Simulation summary

* polar orthorhombic (Pca21) Hf$_{0.5}$Zr$_{0.5}$O$_{2}$ with Sc on 9.38% of the cation sites and P on 9.38% of the cation sites, 0 GPa, one Hf$_{13}$Zr$_{13}$Sc$_{3}$P$_{3}$O$_{64}$ quasirandom supercell, spatially uniform +P to −P switching, cross-plane oxygen motion through Pbcm: LDA (remark: not checked against measurements) polarization reversal barrier 150.9 meV per formula unit, E$_{reversed}$ − E$_{initial}$ (dopants fixed in place) -0.8 meV per formula unit, ferroelectric polarization P$_{s}$ along c, half of the total reversal 2P_s 84.6 μC/cm²